First-principles data

Calculations on a 2D sheet of orange HgI₂ (#141) (N = 2 layers) with PBEsol+D3(BJ) yield a VBM depth below vacuum of 6.21 eV.
Calculations on a neutral boron interstitial defect (Bᵢ) in Ta₂NbN₃ (#194) (48-site supercell, all Δμ = 0 relative to the elemental phases) with GGA-PBEsol yield a formation energy E_f of 2.97 eV.
With r²SCAN, we obtain for a substitutional bromine impurity at the sulfur site (Br_{S}) in ordered NaAlS₀.₅Se₁.₅ (#5) (1 in every 6 substituted) (remark: doubtful) a substitution energy of 2.30 eV.
With HSE, we obtain for the (010) surface of Ta5Cr (Cmmm) (13.6 Å film) a calculated VBM–CBM gap of 0.00 eV.
Calculations on a neutral vacant aluminum site (Va_{Al}) (site 1 of 3) in Sr₂CaAl₉ (#166) (48-site supercell, all Δμ = 0 relative to the elemental phases) with HSE (remark: doubtful: it includes the strain energy of another functional's geometry) yield a formation energy E_f of 1.10 eV.
Calculations on the orthorhombic AgInSe₂(010) surface (film 17.1 angstroms in thickness) with LAK yield a calculated min. direct gap of 1.277 eV. Measurements on bulk AgInSe2 (chalcopyrite, I-42d) find a band gap of 1.24 eV (direct).
With r²SCAN, we obtain for MnFe₃Ni (#160) an average DOS within approximately ±0.4 eV of the Fermi level of 0.759 states/eV per atom, a spin polarization near the Fermi level of -57.97 % and a maximum local spin moment of 3.502 μB.
With r²SCAN, we obtain for Co₂Ni₃Al₅ (#12) an avg. distance from Ni to its 8 NNs of 2.469 Å.
Calculations on a neutral Si interstitial in La2Rh3GaSi4 (P-4m2) (30-atom cell) with r²SCAN yield a maximum atomic displacement in the host lattice of 1.428 Å.
Calculations on TiCr₂Te₂S₄ (#8) with PBEsol+DMFT yield a calculated VBM–CBM gap of 0.00 eV.
Calculations on a neutral Ni-on-Fe antisite (next to 3 Co, 4 Fe, 3 Ni and 2 Pd) in Fe6Co2PdNi3 (P2/m) (24-atom cell) with HSEsol (remark: doubtful: the cells may be in different spin or electronic states, so their differences needn't come from the stated change) yield an average DOS within approximately ±0.4 eV of the Fermi level of 0.318 states/eV per atom, a spin polarization near the Fermi level of -40.67 % and a net spin magnetisation per cell of 47.07 μB.
Calculations on the ordered Rb₀.₅Na₀.₅PbAs(112̄0) surface (#156) (film 10.7 angstroms in thickness) with HSE yield a VBM depth below vacuum of 3.64 eV.
Calculations on ordered PbS₀.₂Se₀.₄Te₀.₄ (#44) with MACE-MPA-0 (machine-learned potential) (remark: without LO-TO splitting) yield a highest optical phonon frequency at Γ of 201 cm-1.
Calculations on the antifluorite Mg₂Ge(111) surface (#225) (film 7.4 angstroms in thickness) with HSE06@PBE yield an electron affinity (EA) of 2.45 eV.
Calculations on the LiCN(010) surface (#62) (film 9.1 angstroms in thickness) with LAK (remark: doubtful: it includes the strain energy of another functional's geometry) yield a surface energy per unit area of 0.21 J m-2.
With MS0, we obtain for a substitutional germanium impurity at the copper site (Ge_{Cu}) in 2H delafossite CuAlO₂ (1 in every 8 substituted) a calculated widest DOS gap near the Fermi level EF of 0.597 eV and a calculated electronic gap between occupied and empty levels of 0.000 eV.
With vdW-DF2, we obtain for the SrTaIr(100) surface (#129) (film 4.5 angstroms in thickness) (remark: doubtful) an average DOS within approximately ±0.2 eV of the Fermi level of 1.401 states/eV per atom.
With GGA-PBEsol, we obtain for the (010) surface of Pu2Pt (Pnma) (8.2 Å film) a surface energy per unit area of 1.19 J m-2.
With GGA-PBEsol, we obtain for a substitutional nitrogen impurity at the oxygen site (N_{O}) (site 3 of 6) in CsAuI₄O₁₂ (#5) (2.78% N doping) a net spin magnetisation per cell of 1 μB and a maximum local spin moment of 0.618 μB.
Calculations on TaVN (P3m1) with GGA-PBEsol yield a bulk modulus B0 of 266 GPa.
With r²SCAN, we obtain for a substitutional tellurium impurity at the sulfur site (Te_{S}) in Ag₃SbS₂Se₂ (#5) (1 in every 8 substituted) a lattice parameter a of 13.01 Å, a lattice constant b of 6.047 Å, a c of 5.929 Å, a ⟨d⟩ from the doped site to its 4 NNs of 2.784 Å and a change in average atomic volume of 1.242 %.
Calculations on a substitutional selenium impurity at the arsenic site (Se_{As}) (next to 3 As and 1 Fe) in FeAs₄ (#12) (1 in every 24 substituted) with r2SCAN+rVV10 yield a substitution energy of 0.79 eV.
Calculations on PtTeS₄ (#2) with BEEF-vdW (remark: doubtful: it relaxed to a cell whose proportions differ from the given one's by over 8%) yield an atomic volume of 24.4 Å³ per atom.
With DFT-LDA, we obtain for Mg₂Au (#62) an average DOS within approximately ±0.4 eV of the Fermi level of 0.333 states/eV per atom.
With r²SCAN, we obtain for a substitutional silver impurity at the iridium site (Ag_{Ir}) in Ir₂ZnAl (#123) (1 in every 16 substituted) an average DOS within approximately ±0.4 eV of the Fermi level of 0.234 states/eV per atom.
With HISS, we obtain for the ordered Sn₀.₅Ge₀.₅Te(010) surface (#8) (film 4.3 angstroms in thickness) an electron affinity (EA) of 3.83 eV.
Calculations on Mn₂Fe₅Co (#156) with MEAM (force field) yield an atomic volume of 11.8 Å³ per atom.
With HSE, we obtain for Mg4Cd5HgTe10 (C222) a ΔEf of -0.74 eV per atom.
With HSE06+D3, we obtain for a 2D sheet of ordered PtS₁.₅Se₀.₅ (#8) (N = 2 layers) a cleavage energy Ecl of 0.37 J m-2.
Calculations on the (010) surface of KBa2BiO5 (Immm) (12.9 Å film) with vdW-DF2 yield a VBM depth below vacuum of 4.53 eV.
Calculations on CsScMnBr₆ (#149) with r²SCAN yield a maximum local spin moment of 4.610 μB.
Calculations on NbWSe₄ (#51) with r2SCAN+D3(BJ) yield an average DOS within approximately ±0.4 eV of the Fermi level of 0.437 states/eV per atom, a Hill shear modulus of 32.39 GPa, a VRH Young's modulus of 80.31 GPa and a Poisson's ratio νH in the Hill approximation of 0.240.